| Crystal | Case | Method | Remark | Theoretical electronic band gap (counting any defect levels) [eV] |
|---|---|---|---|---|
| monoclinic (P21/c) ZrO2 with Y on 12.5% of the cation sites and compensating vacancies on 3.12% of the O sites | stress-free, one quasi-random Zr28Y4O62 cell | HSE06 on r2SCAN+rVV10 geometries | not checked against measurements | 5.06 |
| sphalerite-type GaN with Zn and Ta occupying 4.17% and 2.08% of the cation sublattice, respectively | fully relaxed Ga45Zn2TaN48 supercell, one special quasi-random structure | r2SCAN+rVV10 | the same calculation in HSE06 missed its lab check | 1.51 |